Simulation summary

NbO(AsO₄) (space group P4/n, tetragonal)
functional: HSE06
calculated least direct gap: 5.06 eV
calculated band gap with spin-orbit coupling: 4.83 eV

Tl₂VF₆ (space group C2/m, monoclinic)
functional: HSE06
calculated least direct gap: 3.12 eV
calculated band gap with spin-orbit coupling: 3.05 eV

Rb₂NaLiTe₂ (space group Ibam, orthorhombic)
functional: HSE06
calculated least direct gap: 3.02 eV
calculated band gap with spin-orbit coupling: 2.72 eV
calculated least direct gap with spin-orbit coupling: 2.75 eV

HoZnPO (space group R-3m)
functional: r²SCAN
remark: 4f levels left out
calculated least direct gap: 1.53 eV